1. thermal (plasma-free) ALD of Co on Co(0001), Co(CH2CHCH2)(CO)3 + HCOOH chemistry, doses: 10 Pa for 2 s then 100 Pa for 10 s, with 5 s purges: a mean-field microkinetic model on optB88-vdW//rev-vdW-DF2 (worse than guessing on published processes) (remark: this model missed its lab check; the model has no sink for the precursor's carbon, so any that stays limits growth; no sign that the precursor is stable; saturation is unsure, as dense layers rebuild the surface) maximum deposition temperature within the ALD window, scanned from 50 to 400 °C 400 °C
2. Ni growth on the Ni(111) surface by thermal ALD with Ni(acac)2/O2/NH3 cycles, doses: 10 Pa for 2 s then 100 Pa for 10 s then 100 Pa for 10 s, with 5 s purges, acac: acetylacetonate: a mean-field microkinetic model on r²SCAN+rVV10//rev-vdW-DF2 (worse than guessing on published processes) (remark: this model missed its lab check; the model has no sink for the precursor's carbon, so any that stays limits growth; no sign that the precursor is stable; saturation is unsure, as dense layers rebuild the surface) maximum deposition temperature within the ALD window, scanned from 50 to 400 °C 400 °C